an adsorbed Mg monomer on graphene was studied in GGA-PBEsol (remark: the same calculation in r2SCAN+rVV10 missed its lab check on metal adatoms), where its adsorption energy referenced to the isolated gas-phase atom (negative if bound) equals -0.060 eV. Sn(NMe2)4 adsorbed on W(110), with half a layer of O in threefold hollows (2×1) (coverage 0.88 per nm², reacted: split into SnC6H18N3 (on W) and C2H6N (on W), 1 Sn-N bond opened) was studied in r2SCAN+rVV10 (remark: not checked against measurements; other products may be lower), where its energy change on reactive adsorption of the gas-phase molecule (negative if exothermic) equals -2.74 eV. YAgSb2 in P4/nmm (after r2SCAN structural relaxation) was studied in LAK + Boltzmann transport with a constant relaxation time (remark: the same calculation in r2SCAN missed its lab check on Hall coefficients for a constant mean free path; a component's sign depends on the scattering that is assumed; may not be converged; so anisotropic that a polycrystal's value can lie far from the mean), where its low-field Hall coefficient R0 for H ∥ a at T = 295 K equals -17.5 ×10⁻¹⁰ m³/C, its ordinary Hall coefficient R0 in the low-field limit (T = 295 K, H ∥ c, negative for electrons) equals -0.956 ×10⁻¹⁰ m³/C and its ordinary ⟨RH⟩ (295 K, B → 0, orientation average) equals -12.0 ×10⁻¹⁰ m³/C. Within HSE06-D3(BJ)//r2SCAN+rVV10, a neutral Pb atom on Si's site in chlorine-covered silicon (001) 2×1 surface (surface supercell of 2.36 nm²) (remark: r2SCAN+rVV10 missed its lab check) is found to have a sixth-layer segregation energy, referenced to the ninth layer, negative if favourable of -0.02 eV. the gas-phase reaction Zr(nPr)(NMe2)3 → ZrH(NMe2)3 + propene was studied in transition-state theory on ωB97M-V//PBE0-D3(BJ) (remark: not checked against measurements), where its log10(k∞/s⁻¹) at 200 °C equals -1.6, its log10(k∞/s⁻¹) at 300 °C equals 1.0 and its log10(k∞/s⁻¹) at 400 °C equals 2.8. a single gas-phase pair of neutral Mn and Xe atoms (lowest state found, impact parameter b = 0, vs. Ecm) was studied in scalar-relativistic PBE0 (remark: not checked against measurements), where its minimum internuclear distance at a collision energy of 1 eV equals 2.580 Å, its minimum internuclear distance at a collision energy of 3 eV equals 2.135 Å, its minimum internuclear distance at a collision energy of 10 eV equals 1.758 Å, its minimum internuclear distance at a collision energy of 30 eV equals 1.444 Å, its minimum internuclear distance at a collision energy of 100 eV equals 1.129 Å and its minimum internuclear distance at a collision energy of 300 eV equals 0.872 Å. H loss from SiHN(C(CH3)(NCH3))(CH3)* to give SiN(C(CH3)(NCH3))(CH3)* + H* on the Ru(0001) facet was studied in RPBE//rev-vdW-DF2 (remark: not checked against measurements), where its ΔE_rxn (species adsorbed separately) equals -0.07 eV. Within one-shot HSE06 on r2SCAN+rVV10 orbitals and geometries, a free-standing (001) film of 12 cation layers cut from polar orthorhombic (Pca21) ZrO2 (polar axis c, 1×2 cell, with 1 × (O²⁻ added on the positive face and O²⁻ taken off on the negative face) per 53 Å² cell) (remark: not checked against measurements; the k-mesh can miss a band edge) is found to have an electron affinity (EA) based on the bulk conduction band edge, on the face with positive polarisation charge of 2.58 eV and an electron affinity χ of the negatively poled surface, referenced to the bulk conduction band minimum of 2.80 eV. the gas-phase dissociation MePO3H2 → CH2P(O)(OH)2 + H (parent molecule: methylphosphonic acid) was studied in CCSD(T)//ωB97X-D3(BJ) (remark: not checked against measurements), where its bond strength (BDE, 0 K) equals 4.41 eV. Within HSE, V_O near the a-HfO2/a-InGa3Zn2O8 interface (d = 2.5 Å from interface 1 into a-InGa3Zn2O8, first shell 2 Ga / 1 In) (remark: one site in one model; one charge is only metastable; the glass itself may hold the carrier; includes a wider rearrangement of the stack; not converged with the cell's size; a lower structure may be missing; this method missed its lab check) is found to have a (+2/+1) charge transition level above the a-InGa3Zn2O8 VBM of 3.24 eV, a (+2/+1) charge transition level below the CBM of amorphous InGa3Zn2O8 of -0.38 eV, a (+2/+1) charge transition level above the a-HfO2 VBM of 2.75 eV and a (+2/+1) charge transition level below the CBM of amorphous HfO2 of 2.80 eV. the gas-phase electron-impact dissociative ionization NiS + e⁻ → S⁺ + Ni + 2e⁻ was studied in ωB97M-V//ωB97X-D3(BJ) (remark: not checked against measurements), where its thermochemical threshold at 0 K equals 13.71 eV. the formation of PtHCl2I(CO) from PtCl2(CO) and HI by gas-phase oxidative addition was studied in r2SCAN-D4//ωB97X-D3(BJ) (remark: the same calculation in ωB97M-V missed its lab check on activation energies; the saddle lies below the product), where its 298 K activation enthalpy for the singlet channel measured from the separated-reactant asymptote equals -46.8 kJ mol⁻¹. Within PW6B95-D3(BJ)//ωB97X-D3(BJ), the gas-phase oxidative addition Co(CO)3 + CH3CH2I → Co(C2H5)I(CO)3 (remark: the same calculation in ωB97M-V missed its lab check on transition metals' reaction enthalpies; the path may end in a higher isomer of the product) is found to have a heat of reaction ΔH at 298 K of -79.8 kJ mol⁻¹. wurtzite AlN with Sr on 25% of the cation sites and Zr on 25% of the cation sites (stress-free, one quasi-random Al24Sr12Zr12N48 cell) was studied in HSE, where its low-frequency dielectric constant for E ⊥ c, clamped cell equals 12.43 and its clamped static relative permittivity along the c axis equals 15.85. Within r²SCAN, an In atom (bonded to 5 O; 3.89 Å from the defect) at an O vacancy holding one H (charge -1; as H on metal; the missing O was bonded to 1 In and 3 Zn; nearest metals Zn at 1.7 Å, In at 2.0 Å, Zn at 2.3 Å, Zn at 3.1 Å and Zn at 3.2 Å) in amorphous InGaZnO4 with a low mass density of 4.75 g cm⁻³ (remark: not checked against measurements; a learned potential made the glass; it may ionize in a larger cell; metals trap two of the electrons, and in HSE06 such forms are almost never as stable as charge +1; without the cell's charged background, about 0.2 eV higher per unit of positive charge; with the core hole its sign may differ) is found to have an initial-state In 1s core-level binding energy shift relative to the In average in the defect-free film of 0.32 eV and a change in the atom's initial-state In 1s binding energy on introducing the defect of 0.17 eV. Within HSE06 on r2SCAN geometries, a Ga atom (bonded to 4 O; 3.92 Å from the defect) at an O vacancy holding one H (charge +1; as H on metal; the missing O was bonded to 4 Ga; nearest metals Ga at 1.8 Å, Ga at 2.1 Å, Ga at 2.2 Å, Ga at 2.3 Å and Ga at 3.4 Å) in non-crystalline Ga2O3 (remark: such values missed their lab check; a learned potential made the glass) is found to have a ⁷¹Ga quadrupolar coupling constant C_Q of 11.5 MHz. the ligand-exchange pathway from HfF4 + Al(CH3)2Cl to HfClF3 + Al(CH3)2F in the gas phase was studied in collision-limit rate theory on ωB97M-V//ωB97X-D3(BJ) (remark: not checked against measurements; no saddle was found, and the real rate may be far lower; the pair may be trapped as a complex), where its common logarithm of an upper bound on the high-pressure-limit reaction probability per collision at 100 °C equals -0.1, its common logarithm of an upper bound on the high-pressure-limit reaction probability per collision at 200 °C equals -0.1, its common logarithm of an upper bound on the high-pressure-limit reaction probability per collision at 300 °C equals -0.1 and its common logarithm of an upper bound on the high-pressure-limit reaction probability per collision at 400 °C equals -0.1. Within PBEsol + dilute-defect thermodynamics, Re2Al in I4/mmm (off-stoichiometric, +0.2 at.% Re) (remark: the same calculation in r2SCAN missed its lab check on diffusion in compounds; a lower path may exist) is found to have an apparent c-axis diffusion activation energy at 300 °C, Al antisite–vacancy complex mechanism, formation plus migration of 9.35 eV, an effective activation energy for divacancy-mediated diffusion along the c axis at 300 °C (formation + migration) of 9.64 eV, a c-axis effective activation energy for diffusion mediated by Al interstitials at 300 °C, E_f + Em of 9.51 eV and a c-axis effective activation energy for diffusion mediated by Re interstitials at 300 °C, E_f + Em of 8.50 eV. Within LAK on r2SCAN geometries, an O atom (bonded to 2 Ga and 2 Zn at 1.86 to 2.23 Å) in amorphous GaZnO_x (Ga/Zn = 1/1) (pristine, quenched model 1) (remark: such values missed their lab check; a learned potential made the glass) is found to have a ¹⁷O QCC (C_Q) of 4.17 MHz. tetragonal (P42/nmc) HfO2 with Si on 18.8% of the cation sites (stress-free, one quasi-random Hf26Si6O64 cell) was studied in r2SCAN+rVV10 (remark: not checked against measurements; the tetragonal cell is distorted, and is tetragonal only on average), where its average ion-clamped dielectric constant ε∞ equals 4.45. acid hydrolysis of the In–P bond in the InP cluster model InCl2(H2O)-PH2 by aqueous H3O⁺ (extra explicit H2O: 3, etchant: 1 mol/L, reaction type: hydrolysis) was studied in PBE0-D3(BJ)/SMD//B3LYP-D4 (remark: this method missed its lab check; the metal has fewer neighbors than in many solids, so may react far more easily than its film; the metal may hold too few waters; ωB97M-V's barriers on metals are below measured ones), where its ΔG‡(25 °C, largest rise from reactants or any earlier minimum) equals 62.2 kJ mol⁻¹ and its log10 of the Eyring rate constant per bond (s⁻¹) at 25 °C and 1 M etchant equals 1.9. The etch step (*O)3Si(OH) + HCl(g) → (*O)3SiCl + H2O(g) (HCl replacing OH) on amorphous SiO2 terminated with free OH groups at 1.4 per nm² (surface Si with pre-reaction bonds to O of 1.62, 1.64, 1.64 and 1.66 Å, of which the 1.62 Å one breaks, lateral cell area 1.45 nm²) was studied in RPBE//r2SCAN+rVV10 (remark: not checked against measurements; one patch of a glass that a learned potential made; one site of one small amorphous model; other bonds change too; the surface is metastable, as it has a lower form), where its reaction energy from separated reactants to separated products equals 0.10 eV, its ΔE (separated reactants → adsorbed products) equals 0.14 eV and its desorption energy E_des of the volatile product equals -0.04 eV. the aqueous cleavage of the Ti-O bond of Ti(OH)3-OSi(OH)3 (a cluster model of a silicate of Ti) by water (3 further explicit waters, in pure water, hydrolysis) was studied in ωB97M-V/C-PCM//B3LYP-D4 (remark: this method missed its lab check; the metal has fewer neighbors than in many solids, so may react far more easily than its film; the metal may hold too few waters; ωB97M-V's barriers on metals are below measured ones; forms with a further bridge, which can be much lower, were left out), where its ΔG‡(25 °C, largest rise from reactants or any earlier minimum) equals 33.7 kJ mol⁻¹ and its log10 k (Eyring, per bond, k in s⁻¹, 25 °C, pure water) equals 6.9. gaseous OsO2 (name: osmium dioxide) was studied in ωB97M-V//ωB97X-D3(BJ) (remark: the singlet is spin-contaminated, so the true gap is probably about twice this), where its Eel(S = 0) − Eel(S = 1) equals 0.23 eV.